Calculations on Mg₃Pb₄S₇ in R-3m (+2.25% uniaxial strain along [0001], other dimensions held) with PET-MAD-S 1.6 (machine-learned potential) yield an energy difference ΔE with respect to the unstrained lattice of 4.178 meV/atom and a uniaxial stress (tension positive) of 2.598 GPa. Calculations on Al₂O₃ in R3m (+2.4% biaxial strain in the (10-10) plane) with rMS-RPBEl yield an energy difference ΔE with respect to the unstrained lattice of 10.47 meV/atom and a mean biaxial stress (tension positive) of 7.586 GPa. With r²SCAN, we obtain for Be₂Cd₂S₃Se in R3m (-1.5% uniaxial strain along [1-100]) an energy difference ΔE with respect to the unstrained lattice of 1.017 meV/atom and a uniaxial stress (tension positive) of -1.071 GPa. Calculations on AlAsGa₄P₄ in Imm2 (-0.8% biaxial strain in the (010) plane) with r²SCAN yield an energy difference ΔE with respect to the unstrained lattice of 1.574 meV/atom and a mean biaxial stress (tension positive) of -1.529 GPa. With EAM (force field), we obtain for CoFe₂ in P-3m1 (+1.5% biaxial strain in the (0001) plane) an energy difference ΔE with respect to the unstrained lattice of 6.134 meV/atom and a mean biaxial stress (tension positive) of 5.559 GPa. With MACE-MPA-0 (machine-learned potential), we obtain for CoSn₂ in Fm-3m (-0.5% biaxial strain in the (001) plane) an energy difference ΔE with respect to the unstrained lattice of 0.566 meV/atom and a mean biaxial stress (tension positive) of -0.933 GPa. Calculations on Al₄C₄Si in P6₃mc (-1.5% biaxial strain in the (0001) plane) with PET-OMAD-S (machine-learned potential) yield an energy difference ΔE with respect to the unstrained lattice of 7.393 meV/atom and a mean biaxial stress (tension positive) of -7.269 GPa. With SevenNet-l3i5+D3(BJ) (machine-learned potential), we obtain for BiSbOS2 in P4/nmm (+1.5% biaxial strain in the (001) plane) an energy difference ΔE with respect to the unstrained lattice of 4.869 meV/atom and a mean biaxial stress (tension positive) of 2.507 GPa. With EAM (force field), we obtain for NiAg5 in Cmmm (-0.75% biaxial strain in the (001) plane) an energy difference ΔE with respect to the unstrained lattice of 0.592 meV/atom and a mean biaxial stress (tension positive) of -0.784 GPa. With MACE-MPA-0 (machine-learned potential), we obtain for HfZrV10 in C2/m (+0.8% biaxial strain in the (001) plane) an energy difference ΔE with respect to the unstrained lattice of 0.876 meV/atom and a mean biaxial stress (tension positive) of 1.173 GPa. Calculations on Al₂InN₄Y in I-4 (+1.5% biaxial strain in the (001) plane) with LDA yield an energy difference ΔE with respect to the unstrained lattice of 1.673 meV/atom and a mean biaxial stress (tension positive) of 1.330 GPa. Calculations on NiTi in P21/m (+3.6% shear strain between [100] and [010]) with MEAM (force field) (remark: doubtful: it relaxed to a cell whose proportions differ from the given one's by over 8%) yield an energy difference ΔE with respect to the unstrained lattice of 7.270 meV/atom and a shearing stress of 4.618 GPa. Calculations on S₂Sb₂Se in R-3m (-2.25% biaxial strain in the (0001) plane) with PET-MAD-S 1.6+D3(BJ) (machine-learned potential) yield an energy difference ΔE with respect to the unstrained lattice of 6.160 meV/atom and a mean biaxial stress (tension positive) of -1.794 GPa. With r²SCAN, we obtain for thortveitite-type Ge₂O₇Sc₂ (+3% biaxial strain in the (100) plane) an energy difference ΔE with respect to the unstrained lattice of 13.98 meV/atom and a mean biaxial stress (tension positive) of 5.858 GPa. With PET-MAD-S 1.6 (machine-learned potential), we obtain for AlB2-type B₂Zr (+1.5% shear strain between [0001] and [1-100]) an energy difference ΔE with respect to the unstrained lattice of 1.394 meV/atom and a shearing stress of 3.100 GPa. With LDA, we obtain for Al4P3As in I-42m (+2.4% uniaxial strain along [001]) an energy difference ΔE with respect to the unstrained lattice of 3.117 meV/atom and a uniaxial stress (tension positive) of 2.099 GPa. With PBEsol, we obtain for Cl₄Cs₂Yb in I4/mmm (-0.75% biaxial strain in the (001) plane) an energy difference ΔE with respect to the unstrained lattice of 0.793 meV/atom and a mean biaxial stress (tension positive) of -0.434 GPa. Calculations on HgS₂Zn in Pna2₁ (+1% biaxial strain in the (001) plane) with r²SCAN yield an energy difference ΔE with respect to the unstrained lattice of 1.684 meV/atom and a mean biaxial stress (tension positive) of 1.189 GPa. Calculations on Pb2ZrTiO6 in Cm (-1.5% biaxial strain in the (010) plane) with r²SCAN yield an energy difference ΔE with respect to the unstrained lattice of 4.669 meV/atom and a mean biaxial stress (tension positive) of -3.698 GPa. With r²SCAN+D3(BJ)-ATM, we obtain for Li5PS in P4/mmm (+0.8% uniaxial strain along [001]) an energy difference ΔE with respect to the unstrained lattice of 0.179 meV/atom and a uniaxial stress (tension positive) of 0.519 GPa. With r²SCAN, we obtain for AlInN₄Sc₂ in R-3m (-0.75% biaxial strain in the (0001) plane) an energy difference ΔE with respect to the unstrained lattice of 2.164 meV/atom and a mean biaxial stress (tension positive) of -3.934 GPa. With r²SCAN, we obtain for LiNa₂S₄Ta in P-42m (+2% uniaxial strain along [100]) an energy difference ΔE with respect to the unstrained lattice of 1.094 meV/atom and a uniaxial stress (tension positive) of 0.476 GPa. With SG4, we obtain for Ag₂HgSe₄Si in I-42m (+6.75% shear strain between [110] and [001]) an energy difference ΔE with respect to the unstrained lattice of 6.395 meV/atom and a shearing stress of 1.208 GPa. With r²SCAN+D3(BJ)-ATM, we obtain for 8H-CSi (-3% uniaxial strain along [1-100]) an energy difference ΔE with respect to the unstrained lattice of 14.80 meV/atom and a uniaxial stress (tension positive) of -15.46 GPa. With PET-OMat-S (machine-learned potential), we obtain for RbKCaSnO4 in P2/m (-3% biaxial strain in the (001) plane) an energy difference ΔE with respect to the unstrained lattice of 17.49 meV/atom and a mean biaxial stress (tension positive) of -6.160 GPa. With r²SCAN+rVV10, we obtain for Pb3S2Se in C2/c (-2.4% biaxial strain in the (001) plane, other dimensions held) an energy difference ΔE with respect to the unstrained lattice of 13.27 meV/atom and a mean biaxial stress (tension positive) of -3.431 GPa. With PBEsol+D3, we obtain for CdMg₄S₄Se in I-4m2 (-1.5% biaxial strain in the (110) plane) an energy difference ΔE with respect to the unstrained lattice of 1.562 meV/atom and a mean biaxial stress (tension positive) of -0.743 GPa. Calculations on LaLuY2O6 in Pm (-1% uniaxial strain along [100]) with r²SCAN+rVV10+SOC yield an energy difference ΔE with respect to the unstrained lattice of 0.535 meV/atom and a uniaxial stress (tension positive) of -1.231 GPa. With SCAN+rVV10, we obtain for Al₃GaO₄ in P1 (+2.4% uniaxial strain along [001]) an energy difference ΔE with respect to the unstrained lattice of 3.520 meV/atom and a uniaxial stress (tension positive) of 3.326 GPa. Calculations on RbNaZnS2 in C2/c (+5.4% shear strain between [010] and [100]) with r²SCAN+D3(BJ) yield an energy difference ΔE with respect to the unstrained lattice of 3.410 meV/atom and a shearing stress of 0.816 GPa. Calculations on rocksalt BaO in Fm-3m (+2.4% biaxial strain in the (001) plane) with SevenNet-l3i5 (machine-learned potential) yield an energy difference ΔE with respect to the unstrained lattice of 9.068 meV/atom and a mean biaxial stress (tension positive) of 2.583 GPa. With PET-OMat-S (machine-learned potential), we obtain for Sr2HfO4 in Pbam (-3% biaxial strain in the (001) plane) an energy difference ΔE with respect to the unstrained lattice of 20.73 meV/atom and a mean biaxial stress (tension positive) of -7.558 GPa.